First-principles data

Calculations on the H–C complex ($\mathrm{H_{i}}$–$\mathrm{C_{i}}$) in 4H-CSi (total magnetic moment 0 μB for q = +1 and 1 μB for q = 0) with HSE06 hybrid DFT (remark: such values missed their lab check) yield a Franck–Condon shift d$_{FC}$ in charge state +1, from the geometry of charge state 0 of 0.46 eV, an electron–phonon coupling strength (Huang–Rhys factor) in charge state +1, from the geometry of charge state 0 of 5.4, an effective mode energy in charge state +1, one-dimensional +1/0 configuration coordinate of 78 meV, a Franck–Condon shift d$_{FC}$ in charge state 0, from the geometry of charge state +1 of 0.47 eV, an electron–phonon coupling strength (Huang–Rhys factor) in charge state 0, from the geometry of charge state +1 of 5.5 and an effective mode energy in charge state 0, one-dimensional +1/0 configuration coordinate of 81 meV. With HSE06 hybrid DFT, we obtain for the vacancy–Sc complex ($\mathrm{Vac_{O}}$–$\mathrm{Sc_{Hf}}$) in hafnium zirconium oxide HfZrO$_{4}$ (Pc, no. 7) (polar orthorhombic phase, Hf and Zr in alternate (001) planes, charge 0, spin 1/2, on the O site with 2 Hf and 1 Zr at a mean 2.11 Å, about C1 symmetry, nucleus: Sc with 6 O at 2.11 to 2.29 Å, part of the defect, 3.91 Å from the atom with the most spin) a ∫(ρ↑ − ρ↓) dV over the atom's Voronoi cell of 0.197 electrons, a s-projected spin magnetization within the atom's PAW sphere of 0.009 electrons, a PAW-sphere p spin population of the atom of 0.013 electrons and an atomic d spin population ρ$_{d}$ (PAW sphere) of 0.065 electrons. Calculations on an O atom (bonded to 2 In and 2 Zn; 2.88 Å from the defect) at an O vacancy holding one H (charge -1; as H on metal; the missing O was bonded to 1 In, 1 Ga and 1 Zn; nearest metals Zn at 1.7 Å, Ga at 1.7 Å, In at 2.3 Å, In at 2.8 Å and Zn at 3.2 Å) in In-Ga-Zn oxide (amorphous, 2:1:3 metal atomic ratio) with HSE06 on r2SCAN geometries (remark: such values missed their lab check; a learned potential made the glass; it may ionize in a larger cell; metals trap two of the electrons, and in HSE06 such forms are almost never as stable as charge +1; the sign means little, as η is near 1) yield a ¹⁷O quadrupole coupling constant (C_Q) of -2.60 MHz. With DFT (PBEsol), we obtain for Al_6/β-Si$_{3}$N$_{4}$(10$\bar{1}$0) with surface NH$_{2}$ and NH densities of 4.5 and 4.5 nm⁻², respectively (most stable structure located, not reacted with the substrate) (remark: the same calculation in r2SCAN+rVV10 missed its lab check; a cluster changed between flat and heaped in this method; the flat form isn't level) an E$_{form}$ per atom (vs. bulk metal) of 1.20 eV, a mean adsorption energy per atom relative to free atoms (positive = exothermic) of 2.61 eV, a reaction energy for dissociation into adsorbed fragments of 4 and 2 atoms of 2.15 eV and a reaction energy for dissociation into adsorbed fragments of 3 and 3 atoms of 2.11 eV. Calculations on a C atom (in C4H10O3P; bonded to 2 H and 2 C; one of 2 alike) of reacted BuPO3H2 (split into C4H10O3P (on Mo) and H (on O)) on (110) surface of molybdenum with a 2×1 superstructure of oxygen in threefold hollows at half-monolayer coverage (adsorption density 0.55 nm⁻²) with PBEsol ΔSCF on r2SCAN+rVV10 geometries (remark: its lab check passed, but had no case like this; other products may be lower) yield a C 1s binding energy (referenced to the Fermi level, calibrated to one measured line) of 285.10 eV. With ωB97M-V/C-PCM//B3LYP-D4, we obtain for the aqueous cleavage of the Si-N bond of Si(OPO(OH)2)(OH)2-NHSiH3 (a cluster model of nitride in phosphoric acid) by H2PO4⁻ (3 extra explicit H2O, [etchant] = 1 M, associative pathway) (remark: this method missed its lab check; ωB97M-V's Si-N barriers are far below those from measured etch rates) an activation free energy at 25 °C (largest rise from the reactants or any earlier minimum) of 39.6 kJ/mol and a log10 of the Eyring rate constant per bond (s⁻¹) at 25 °C and 1 M etchant of 5.9. Calculations on an In DB (neighbors: 2 P, 1 O) near the HfO$_{2}$/InP(001) interface (In-terminated InP) (0.9 Å into the InP from interface 2, the lower cation-terminated (001) face of InP against HfO2, total charge 0, reaction: In-H → bare In + H in a nearby bond) with HSE06 + transition-state theory with a kT/h prefactor (remark: one path at one site in one model; the bonds that change differ from those named; not checked against measurements) yield a common logarithm of the forward rate coefficient in s⁻¹, with zero-point correction, at 125 °C of -10.0 and a common logarithm of the forward rate coefficient in s⁻¹, with zero-point correction, at 400 °C of -0.4. With HISS, we obtain for an O vacancy with added N near the interface of Al2O3 on Ga-terminated GaAs(001) (0.1 Å into the amorphous Al2O3 from interface 1, the upper cation-terminated (001) face of GaAs against Al2O3) (remark: one site in one model; includes a wider rearrangement of the stack; a lower structure may be missing; not checked against measurements) a passivation reaction energy relative to N$_{2}$ molecules, with the Fermi level at GaAs midgap (negative if exothermic) of 0.47 eV and a reaction energy of passivation by NH$_{3}$ with 3/2 H$_{2}$ released (negative if exothermic), E$_{F}$ at mid-gap of GaAs of 1.70 eV. Calculations on an In atom (bonded to 5 O; 2.84 Å from the defect) at an O vacancy holding one H (charge +1; as H on metal; the missing O was bonded to 3 In and 1 Zn; nearest metals Zn at 1.9 Å, In at 2.1 Å, In at 2.2 Å, In at 2.8 Å and Zn at 3.0 Å) in In-Ga-Zn oxide (amorphous, 5:1:3 metal atomic ratio) with r2SCAN meta-GGA (remark: such values missed their lab check, which had only other elements; a learned potential made the glass) yield a ¹¹⁵In nuclear quadrupole coupling constant (C_Q) of -334 MHz and a η$_{Q}$ of 0.25. Calculations on the V_N–Ar complex in trigonal tantalum nitride Ta$_{2}$N (P$\bar{3}$1m, no. 162) (energetically most favorable N site) with RPBE on rescaled r2SCAN geometries (remark: not checked against measurements; the lowest interstitial has a host atom off its site, which may take a high barrier to reach; in the undisturbed crystal it would dissolve less, bind to vacancies more strongly and perhaps move faster) yield a log10 of the vacancy-to-host-atom ratio at which half of the argon is trapped at 100 °C of -16.2, a log10 of the vacancy-to-host-atom ratio at which half of the argon is trapped at 400 °C of -9.3 and a log10 of the vacancy-to-host-atom ratio at which half of the argon is trapped at 800 °C of -6.1. Calculations on the recoil ejection of F from the surface of Si(110), with one H on each top Si atom, then modified (H replaced by F: 4.8 per nm²) (kick along the outward normal to the F atom, which has 1 F-Si bond to the surface and lies 0.01 Å below the highest atom, 1.25 nm² cell at 0 K) with r2SCAN meta-GGA (remark: Bader's method divides the host's own bonds unreliably) yield an average net atomic charge (Bader) per Si atom bonded to it before the recoil is applied of 0.88 e. With HSE06 on r2SCAN+rVV10 geometries, we obtain for a free-standing (112) film of 8 cation layers cut from tetragonal (P42/nmc) HfO2 (indexed on a 3.6 × 3.6 × 5.2 Å cell, with 1 × (O replaced by NH) on each face per 36 Å² cell) (remark: not checked against measurements; it may have no barrier to the lower form; only metastable) a specific surface energy (mean of both faces, relative to the crystal and free NH3 and H2O at 0 K) of 1.96 J m⁻² and an energy with respect to the bulk monoclinic (P21/c) phase and isolated NH$_{3}$ and H$_{2}$O molecules at 0 K of 709.3 meV per cation. Calculations on dissolved Nb in HfC (Fm-3m) (rich limits set by the pure elements or spontaneous vacancies, ignoring other compounds) with optB86b-vdW on r2SCAN geometries (remark: not checked against measurements) yield an equilibrium activation energy for diffusion by the interstitial mechanism, relative to its most stable site (Hf-rich limit) of 11.21 eV and an equilibrium activation energy for diffusion by the interstitial mechanism, relative to its most stable site (C-rich limit) of 12.63 eV. Calculations on the H–Hf complex ($\mathrm{H_{i}}$–$\mathrm{Hf_{Al}}$) in theta-Al$_{2}$O$_{3}$ (charge -1, spin 1/2, on the Al site with 6 O at a mean 1.93 Å, about Cs symmetry, nucleus: O with 2 Al at 1.75 Å and 1 Hf at 2.16 Å, 2.16 Å from the atom with the most spin) with PBEsol on HSE06 geometries yield an isotropic ¹⁷O HFCC of -29.6 MHz, an anisotropic ¹⁷O hyperfine coupling constant b (A∥ = a + 2b) of -2.37 MHz, an eQV_zz/h at the ¹⁷O nucleus of 3.32 MHz and a ∫(ρ↑ − ρ↓) dV over the atom's Voronoi cell of 0.027 electrons. Calculations on an O atom (bonded to 3 Ga at 1.86 to 1.90 Å) in amorphous GaZnO_x (Ga/Zn = 5/1) (pristine, quenched model 8) with r2SCAN with semicore states (remark: such values missed their lab check; a learned potential made the glass) yield a ¹⁷O quadrupole coupling constant (C_Q) of 5.73 MHz. With r2SCAN meta-GGA, we obtain for the hcp Ru(0001) / AlNi-terminated Cmmm Ni5Al3(001) junction (listed bottom to top, common cell with 15:4 surface unit cells, peak strain 2.7%, successive crystals' close-packed directions rotated 14°) (remark: an idealized interface) an electrons lost per unit area by the lower Ru (Bader analysis, negative if gained) of -4.8 e/nm² and a net areal Bader charge of the upper Ni$_{5}$Al$_{3}$ layer of 4.8 e/nm².